Simulation summary

crystal & space group & case & functional & remark & Fermi contact term for ⁶⁹Ga [MHz] & b(⁶⁹Ga) (axial hf term, A∥ = a + 2b) [MHz] \\
\hline
wurtzite GaN & P63mc & Sc on Ga's site next to interstitial N, charge +2, spin 1/2, about Cs symmetry, nucleus: Ga with 4 N at 1.91 to 2.01 Å, 4.54 Å from the atom with the most spin, mean of 2 alike & DD-PBE0 on HSE06 geometries & the isotropic part lacks core polarization & 7.84 & 1.24 \\
beta-gallium oxide & - & Cl(O)-Zn(Ga) complex, charge +1, spin 1/2, on the Ga site with 4 O at a mean 1.84 Å and the O site with 3 Ga at a mean 1.91 Å, about C1 symmetry, nucleus: Ga with 4 O at 1.81 to 1.89 Å, 3.26 Å from the atom with the most spin & DD-PBE0 on HSE06 geometries & the isotropic part lacks core polarization & -34.5 & -0.53 \\
gallium phosphide & - & N(P)-V(Ga) complex, charge -2, spin 1/2, about C1 symmetry, nucleus: Ga with 4 P at 2.34 to 2.38 Å, 2.34 Å from the atom with the most spin & HSE06 & the isotropic part lacks core polarization & -42.0 & 1.55 \\